r2SCAN+rVV10 predicts that a neutral Zr-on-Ga antisite defect (Zr_Ga) in tetragonal Zr4CoGa (P4/mcc) (24-atom cell, chemical potentials of the pure elements) has an energy of formation of 2.00 eV.
DFT-PBEsol predicts that a neutral As-on-In antisite defect (As_In) (site 1 of 3) in monoclinic ordered InAs0.6Sb0.4 (C2/m) (30-atom cell, chemical potentials of the pure elements) has an energy of formation of 0.34 eV.
DFT-r2SCAN gives neutral H in an interstitial position (H_i) in tetragonal Al2CO (I-42d) (32-atom cell, chemical potentials of the pure elements) an energy of formation of 2.16 eV.
DFT-HSE06 gives a neutral C vacancy in RbCO2 (Pbam) (32-atom cell, from the pure elements) an energy of formation of 3.35 eV.
PET-OMAD-S (machine-learned potential) predicts that a neutral Al self-interstitial (Al_i) in trigonal La3AgAl3Ge2 (P31m) (27-atom cell, chemical potentials of the pure elements) has an energy of formation of 1.99 eV.
SevenNet-0+D3(BJ) (machine-learned potential) predicts that a neutral vacant I site (Va_I) (site 2 of 2) in monoclinic LaBrI2 (P2_1/m) (32-atom cell, chemical potentials of the pure elements) has an energy of formation of 2.43 eV.
DFT-HSE06 gives a neutral Cu vacancy in LuScCu2O2Se2 (P4mm) (32-atom cell, from the pure elements) (remark: doubtful: it includes the strain energy of another functional's geometry) an energy of formation of 0.58 eV.
DFT-PBEsol predicts that a neutral vacant O site (Va_O) in trigonal BaRuPtO6 (P312) (27-atom cell, chemical potentials of the pure elements) (remark: doubtful) has an energy of formation of 2.23 eV.
MACE-MPA-0 (machine-learned potential) predicts that a neutral Si vacancy (site 1 of 4) in SiSn (P3m1) (32-atom cell, Sn-rich) has an energy of formation of 1.21 eV.
DFT-HSE06 gives a neutral vacant Se site (Va_Se) (site 1 of 2) in tetragonal ordered PbSe0.375Te0.625 (P-4m2) (32-atom cell, chemical potentials of the pure elements) (remark: doubtful: it includes the strain energy of another functional's geometry) an energy of formation of 2.60 eV.
DFT-HSE06 gives a neutral vacant Pt site (Va_Pt) (site 4 of 4) in tetragonal Ca2MgPt7P3 (I-4m2) (26-atom cell, chemical potentials of the pure elements) (remark: doubtful: it includes the strain energy of another functional's geometry) an energy of formation of 2.22 eV.
rev-vdW-DF2 gives a neutral Cs self-interstitial (Cs_i) in orthorhombic CsKCdSn (Amm2) (32-atom cell, chemical potentials of the pure elements) (remark: doubtful: it includes the strain energy of another functional's geometry) an energy of formation of 0.53 eV.
vdW-DF3-opt2 predicts that a neutral vacant Te site (Va_Te) in monoclinic SnZnSeTe (Cm) (36-atom cell, chemical potentials of the pure elements) (remark: doubtful: it includes the strain energy of another functional's geometry) has an energy of formation of 1.20 eV.
DFT-r2SCAN gives a neutral Hg vacancy (site 1 of 3) in Hg3ZnSe2Te2 (Pm) (32-atom cell, from the pure elements) an energy of formation of 1.15 eV.
PET-MAD-S 1.6 (machine-learned potential) gives a neutral Y vacancy (17-fold site) in Y3Zn9Al2 (C2/m) (28-atom cell, from the pure elements) an energy of formation of 3.40 eV.
r2SCAN+rVV10 predicts that a neutral Sb-on-Co antisite defect (Sb_Co) in filled skutterudite Co4SnSb12 (34-atom cell, chemical potentials of the pure elements) (remark: doubtful) has an energy of formation of 3.07 eV.
r2SCAN+rVV10 predicts that a neutral Al self-interstitial (Al_i) in tetragonal In2AlAsSb2 (I-4m2) (30-atom cell, chemical potentials of the pure elements) has an energy of formation of 2.47 eV.
DFT-PBEsol predicts that a neutral vacant Mg site (Va_Mg) in trigonal Mg3Y3RhAgCu (P3) (27-atom cell, chemical potentials of the pure elements) has an energy of formation of 1.52 eV.
DFT-r2SCAN gives a neutral vacant Pb site (Va_Pb) in cubic TiPdPb (F-43m) (24-atom cell, chemical potentials of the pure elements) an energy of formation of 4.45 eV.
DFT-r2SCAN gives a neutral Cu-on-Ag antisite in AgCu5 (P4/mmm) (54-atom cell, Ag-rich) an energy of formation of -0.25 eV.
revTPSS gives a neutral As self-interstitial (As_i) in orthorhombic AuAsTe (Pnma) (24-atom cell, chemical potentials of the pure elements) (remark: doubtful: it includes the strain energy of another functional's geometry) an energy of formation of 0.56 eV.
DFT (LDA) predicts that a neutral Te vacancy (next to 1 Cd and 3 Zn) in Cd3Zn3S4Te2 (Cm) (36-atom cell, from the pure elements) (remark: doubtful: it includes the strain energy of another functional's geometry) has an energy of formation of 2.44 eV.
SevenNet-0 (machine-learned potential) gives a neutral vacant S site (Va_S) in tetragonal ScAsS (P4/nmm) (48-atom cell, chemical potentials of the pure elements) an energy of formation of 2.14 eV.
SevenNet-0 (machine-learned potential) gives a neutral Nb self-interstitial (Nb_i) in orthorhombic NbW2MoS8 (Pmm2) (24-atom cell, chemical potentials of the pure elements) (remark: doubtful: it includes the strain energy of another functional's geometry) an energy of formation of 0.09 eV.